First-principles data

A Sr–C defect pair (Sr_Hf–C_O) in HZO (space group Pc) (ordered alloy, ground-state structure in each charge state) was studied in HSE (remark: the supercell may bias an open shell's anisotropy; not checked against measurements), where its lowest principal value of the force dipole tensor at defect charge q = -1, Fermi level at the top of the valence band (positive when it dilates the crystal) equals 15.9 eV, its P2 (principal elastic dipole components ordered P1 ≤ P2 ≤ P3, positive = expansive), q = -1, EF = E_VBM equals 23.2 eV and its maximum principal elastic dipole, charge -1, EF − E_VBM = 0 (positive for expansion) equals 29.1 eV.
Within r2SCAN+rVV10//rev-vdW-DF2, the reaction SiH₃CH₃* → SiH₂CH₃* + H* on Si-terminated CoSi₂(111) precovered with 3.4 acac per nm² (1.49 nm² cell, acac: acetylacetonate) (remark: the same calculation in rev-vdW-DF2 missed its lab check on clean surfaces' barriers; the surface itself rearranges; the layer has a lower arrangement that the search missed) is found to have a transition-state energy relative to the adsorbed reactant of 1.37 eV.
Within DD-PBE0 on HSE06 geometries, a Cl–C defect pair (Cl_C–C_Si) in 4H-silicon carbide (4H polytype, C(h) and Si(k) sites, q = 0, S = 1/2, symmetry ~Cs) is found to have a net spin magnetization summed over all C sites of 0.29 electrons, a net spin magnetization summed over all Cl sites of 0.02 electrons and a net spin magnetization summed over all Si sites of 0.69 electrons.
Within r2SCAN+rVV10, a surface Ga atom (bonded to 3 N, and to F of the adsorbate; 0.1 Å below the adsorbate-free surface's top heavy atom; one of 2 alike) beside the adsorbed product of the step WF6 → WF5* + F* on bare GaN(10-10) surface (coverage 1.01 × 10¹⁴ cm⁻²) (remark: the product may have lower forms) is found to have a minimum bond distance r_min(Ga–N) of 1.82 angstrom, a maximum Ga–N bond length of 1.94 angstrom and an interatomic distance of the Ga-F bond (substrate to adsorbate) of 2.01 angstrom.
An In atom (bonded to 6 O at 2.14 to 2.32 Å) in amorphous In-Ga-Zn oxide (In:Ga:Zn = 5:1:6) (defect-free, quenched sample 5) was studied in r²SCAN (remark: such values missed their lab check, which had only other elements; a learned potential made the glass), where its ¹¹⁵In NMR quadrupolar coupling parameter C_Q equals 162 MHz and its electric field gradient asymmetry parameter equals 0.68.
The reaction O-TiCl3* + H2O → O-TiCl2(OH)* + HCl (co-reactant's ligand exchange; following O-H* + TiCl4 → O-TiCl3* + HCl; the grafted Ti is bonded to one O and two OH of the surface) on hydroxylated hexagonal La₂O₃(0001) surface with 10.0 OH/nm² (slab model with a 1.20 nm² lateral cell) was studied in rev-vdW-DF2//r2SCAN+rVV10 (remark: not checked against measurements), where its reactant adsorption energy (negative if bound) equals -0.90 eV, its energy change on going from the separated reactants to the separated products equals 0.49 eV, its reaction energy ΔE, separated reactants → adsorbed products (before desorption) equals -0.06 eV and its product desorption energy equals 0.55 eV.
Within r2SCAN+rVV10 on rev-vdW-DF2 geometries, an ordered monolayer of the phosphonic acid C6H2F5O3P (R-PO(OH)2 → RPO3H* + ½ H2, R = pentafluorophenyl) on bare Au(111) (remark: this kind of calculation missed its lab check; without the herringbone reconstruction) is found to have a surface coverage that minimizes the energy per molecule (out of 2.75, 3.43 and 3.92) of 3.92 molecules/nm².
the gas-phase ligand exchange Ti(N(CH3)2)2Cl2 + SiH2Cl2 → Ti(N(CH3)2)Cl3 + SiH2ClN(CH3)2 was studied in CCSD(T)//ωB97X-D3(BJ) (remark: not checked against measurements), where its 298 K reaction enthalpy equals -22.9 kJ mol⁻¹.
Mg on Al's site next to a vacancy of O in alpha-Al2O3 (space group R-3c) (net spin 0 μB at charge +1 and 1 μB at charge 0) was studied in HISS, where its ΔQ (+1/0) equals 1.83 amu^½ Å and its largest atomic displacement between the +1 and 0 charge states equals 0.20 angstrom.
A C-for-O substitution in β-gallium oxide (space group C2/m) (O site of threefold coordination with two tetrahedrally coordinated Ga neighbors, -1 charge state, 1 unpaired e⁻, without free-carrier scattering, defect density 1×10^20 cm^-3) was studied in r2SCAN + T-matrix and Boltzmann transport (remark: this method missed its lab check on dopants that give free carriers; the defect's scattering is probably a little low; leaves out scattering by the defect's spin or reorientation), where its average defect scattering rate of 1.5 THz phonons from the force-constant difference alone equals 0.33 ns⁻¹, its average defect scattering rate of 2 THz phonons from the force-constant difference alone equals 1.4 ns⁻¹, its average defect scattering rate of 3 THz phonons from the force-constant difference alone equals 12 ns⁻¹, its average defect scattering rate of 4 THz phonons from the force-constant difference alone equals 38 ns⁻¹ and its average defect scattering rate of 6 THz phonons from the force-constant difference alone equals 39 ns⁻¹.
The etch step (*Ge)GeF3 + HF(g) → *GeH + GeF4(g) (HF breaking the last Ge-Ge back bond) on hydrogen-terminated germanium (111) with one Ge-H bond per top-layer atom (simulation box with 1.25 nm² in-plane area) was studied in transition-state theory on RPBE//r2SCAN+rVV10 (remark: r2SCAN+rVV10 missed its lab check on barriers), where its common logarithm of the rate in s⁻¹ per empty site for crossing the barrier from the gas at 1 Torr and 25 °C equals -30.4, its common logarithm of the rate in s⁻¹ per empty site for crossing the barrier from the gas at 1 Torr and 250 °C equals -16.2 and its common logarithm of the rate in s⁻¹ per empty site for crossing the barrier from the gas at 1 Torr and 600 °C equals -8.6.
An ordered monolayer of the carboxylic acid C19H38O2 (R-COOH → RCOO* + ½ H2, R = octadecyl) on clean rhenium (0001) surface (3.81 × 10¹⁴ molecules/cm², 1 per cell) was studied in optB88-vdW on rev-vdW-DF2 geometries (remark: not checked against measurements), where its energy change per molecule on reaction of the gas with the uncoated surface (negative if energy is released) equals -3.58 eV.
A C atom (in CH3; bonded to 3 H, and to Si of the surface) of reacted CH2 (turned into CH3 (with H from the slab, on Si)) on Si(111), with one H on each top Si atom (coverage 0.87 per nm²) was studied in PBEsol ΔSCF on r2SCAN+rVV10 geometries (remark: not checked against measurements; other products may be lower), where its EB(C 1s) − EB(C 1s of C bonded to 4 H in gas-phase CH₄) equals -2.08 eV.
A Re-for-Ga substitution in CuAu-I ordered GaInAs₂ (space group P-4m2) (ordered alloy, ground-state structure in each charge state) was studied in DD-r2SCAN (remark: not checked against measurements), where its algebraically smallest eigenvalue of Pij, the elastic dipole tensor, in the 0 charge state (positive if the crystal expands) equals -0.7 eV, its P2 (q = 0), elastic dipole tensor eigenvalue with P1 ≤ P2 ≤ P3 (positive for expansion) equals -0.7 eV and its highest principal component of the elastic dipole tensor, P_max (charge state 0, positive for expansion of the host) equals -0.5 eV.
Within LC-ωPBE-D3(BJ)/SMD//B3LYP-D4 with no outer waters, the aqueous conversion of [La(C3H2O4)2(H2O)7]⁻ (tricapped trigonal prismatic, singlet, ligand bound by 2 carboxyl O) to [La(C3H2O4)2(H2O)4]⁻ (dodecahedral, singlet, ligand bound by 4 carboxyl O) (balanced by liquid water; ligand, in any protonation state: malonate) (remark: not checked against measurements) is found to have a change in standard Gibbs free energy at 25 °C of -26.0 kJ mol⁻¹.
Within r2SCAN with HSE06 band edges, Pd at an interstitial site in Al₇BN₈ (space group Cm) (atomically ordered alloy) (remark: a lower state may be missing; less sure for a partly filled d or f shell; the host's gap may be too narrow) is found to have a (+2/+1) defect level above the top of the valence band of 0.91 eV, a (+2/+1) defect level below the bottom of the conduction band of 4.18 eV, a (+1/0) defect level above the top of the valence band of 1.68 eV and a (+1/0) defect level below the bottom of the conduction band of 3.41 eV.
Within r2SCAN on HSE06 geometries, a vacancy–F defect pair (V_Zr–F_O) in zircon-type ZrSiO₄ (charge 0, spin 1/2, about C1 symmetry, nucleus: Si with 4 O at 1.60 to 1.69 Å, 1.69 Å from the atom with the most spin) (remark: this charge is never the stable one; the isotropic part lacks core polarization) is found to have an isotropic hyperfine constant a(²⁹Si) of 34.5 MHz and an anisotropic ²⁹Si hyperfine constant b (A∥ = a + 2b) of -0.86 MHz.
Within r2SCAN on HSE06 geometries, a Zr–Nb defect pair (Zr_Hf–Nb_Hf) in monoclinic hafnium oxide (space group P2₁/c) (charge 0, spin 1/2, about C1 symmetry, nucleus: Zr with 7 O at 2.04 to 2.27 Å, part of the defect, 3.92 Å from the atom with the most spin) (remark: hardly checked against measurements for such a metal; the isotropic part is numerically unsure by about 3 MHz; the isotropic part lacks core polarization; in a test radical the isotropic part was over 25% off the all-electron value) is found to have an isotropic hyperfine parameter a for zirconium-91 of -0.20 MHz.
Within HSE, a Ni-for-Mo substitution in 2H-molybdenum diselenide is found to have a nearest-neighbour Ni–Se distance, charge state -2 of 2.29 angstrom and a distance of the Ni atom from the lattice site, charge -2 of 0.66 angstrom.
An O atom (bonded to 3 Ga; 2.99 Å from the defect) at an O vacancy with one H 4.3 Å away (charge +1; as H on metal; the missing O was bonded to 1 In and 2 Ga; the metals nearest to the vacant site are Ga at 1.9 Å, In at 2.0 Å, Ga at 2.3 Å, In at 2.9 Å and Ga at 3.5 Å) in amorphous indium-gallium oxide (1:2 In:Ga) was studied in r²SCAN (remark: such values missed their lab check; a learned potential made the glass), where its ¹⁷O quadrupolar coupling constant C_Q equals 5.18 MHz and its electric field gradient asymmetry parameter equals 0.45.
A C atom (bonded to 3 H and Si) of intact adsorbed SiMe(OMe)3 on bare Cu(111) surface (coverage 1.14 × 10¹⁴ cm⁻²) was studied in r2SCAN+rVV10, where its C-H bond distance equals 1.09 angstrom, its C-Si bond distance equals 1.84 angstrom and its vertical offset Δz from the highest non-H atom of the pre-adsorption surface equals 4.0 angstrom.
Within optB88-vdW//rev-vdW-DF2, cyclo[CH(SiI₂)CHCHCHCH]* -> (Cp)* + SiI₂* on Si/Ti-terminated Ti₅Si₃(0001) (remark: not checked against measurements; the surface itself rearranges; the program warned about an electronic state) is found to have a reaction energy with each species adsorbed separately of -1.48 eV.
Within LAK on r2SCAN geometries, an O atom (bonded to 2 In and 1 Ga; to 2 In and 2 Ga without the defect; 3.49 Å from the defect) at an O vacancy (charge +2; the missing O was bonded to 1 In and 2 Ga; nearest metals Ga at 2.1 Å, In at 2.2 Å, Ga at 2.6 Å, Ga at 2.8 Å and In at 3.6 Å) in amorphous indium-gallium oxide (2:1 In:Ga) (remark: such values missed their lab check; a learned potential made the glass; includes a lasting rearrangement of the glass) is found to have a ¹⁷O quadrupolar coupling constant C_Q of 5.01 MHz.
the elementary step *SiI₂ → *SiI + *I on tetragonal-phase MoSi₂(110) with mixed Mo/Si termination was studied in optB88-vdW//rev-vdW-DF2 (remark: not checked against measurements), where its reaction energy with each species adsorbed separately equals -0.27 eV.
N–O bond cleavage in adsorbed NO on Rh(100), leaving N* and O* was studied in rev-vdW-DF2, where its nitrogen-oxygen distance in the activated complex (bond being broken) equals 1.74 angstrom, its imaginary frequency of the transition state (magnitude, rigid slab) equals 443 1/cm, its Q_ads^TS (Bader, net) equals -0.99 e and its zero-point energy correction to the forward activation energy equals -0.05 eV.
Within harmonic transition-state theory on rev-vdW-DF2, the elementary step Co(CH₂CHCH₂)(CO)₃(ads) + H(ads) → Co(CO)₃(ads) + CH₃CHCH₂(ads) on CoSi(100) (Co/Si termination) precovered with 15.4 H atoms/nm² (slab area 1.56 × 10⁻¹⁴ cm² per cell) (remark: this method missed its lab check on clean surfaces' barriers; an adsorbed state may be short-lived; the barrier may be too low, as DFT didn't follow the whole path; only an estimate, as no saddle converged; may be too fast, as any rise to the separated fragments isn't counted; further bonds break past the saddle) is found to have a common logarithm of the rate constant of the forward reaction in s⁻¹ per site, at 200 °C and unit coverages of 5.5, a common logarithm of the rate constant of the forward reaction in s⁻¹ per site, at 300 °C and unit coverages of 7.2 and a common logarithm of the rate constant of the forward reaction in s⁻¹ per site, at 400 °C and unit coverages of 8.5.
Within ωB97X-D3(BJ), gaseous Mo(NH3)⁻ (sextet, in loosely held pieces, anion of: amminemolybdenum) is found to have a charge on the Mo atom from Hirshfeld population analysis (HPA) of -0.88 e and a Hirshfeld Nα − Nβ for the Mo atom of 4.98.
Within r2SCAN+rVV10, the band of the O-H stretch of hydrogen-bonded OH bonded to Hf and Si (one mode per cell) at the reacting site before the step O-HfI3* + H → O-HfI2* + HI (earlier: HfI4 binds at O-H and loses I as HI) on α-cristobalite SiO₂(101) surface with 4.9 single silanol groups per nm² (computational cell 1.6 nm² in area) (remark: such values missed their lab check in r2SCAN+rVV10; rough for a hydrogen-bonded group) is found to have an anharmonicity-corrected wavenumber (Morse model) of 3273 1/cm.
Within r2SCAN+rVV10, the reaction AlCl3(g) → AlCl2* + Cl* (dissociative adsorption; AlCl2 goes to the N atom and Cl to the Al atom) at two top atoms that face each other across a trough (bare Al and bare N) on clean AlN(10-10) surface (simulation box cross-sectional area: 1.23 nm2) (remark: this method missed its lab check on barriers) is found to have a barrier height ΔE‡ referenced to the adsorbed reactant state of 0.20 eV, a saddle-point energy relative to the reactant asymptote of -4.11 eV and a reverse barrier of 0.02 eV.
Within LAK ΔSCF on r2SCAN geometries, an O atom (neighbours Zn at 1.94 Å (which has 3 O), Zn at 1.98 Å (4 O), Zn at 2.05 Å (4 O), Zn at 2.25 Å (3 O); 2.91 Å from the defect) at an O vacancy (charge 0; the missing O was bonded to 1 In and 3 Zn; nearest metals Zn at 1.5 Å, Zn at 2.0 Å, Zn at 2.4 Å, In at 2.5 Å and Zn at 3.1 Å) in amorphous indium-zinc oxide (1:5 In:Zn) (remark: not checked against measurements; a learned potential made the glass) is found to have an O 1s core-level binding energy shift relative to the O average in the defect-free film of -0.39 eV.
HCOOH(ad) → COOH(ad) + H(ad) on Cp/Ru(0001) (Cp precoverage 1.3 × 10¹⁴ cm⁻²) (slab area 1.59 × 10⁻¹⁴ cm² per cell) was studied in r2SCAN+rVV10//rev-vdW-DF2 (remark: the same calculation in rev-vdW-DF2 missed its lab check on clean surfaces' barriers; the clean surface's cell may differ in width), where its ΔEa,app (covered − clean), with gas-phase reference states equals 0.06 eV.
the gas-phase ligand exchange Sn(C2H5)Cl3 + Zn(C2H5)2 → Sn(C2H5)2Cl2 + Zn(C2H5)Cl was studied in transition-state theory with Eckart tunneling on PBE0-D3(BJ)//ωB97X-D3(BJ) (remark: not checked against measurements), where its log10 of the bimolecular rate constant in cm³/(molecule·s) at 100 °C (high-pressure limit) equals -19.5, its log10 of the bimolecular rate constant in cm³/(molecule·s) at 200 °C (high-pressure limit) equals -18.8, its log10 of the bimolecular rate constant in cm³/(molecule·s) at 300 °C (high-pressure limit) equals -18.4 and its log10 of the bimolecular rate constant in cm³/(molecule·s) at 400 °C (high-pressure limit) equals -18.1.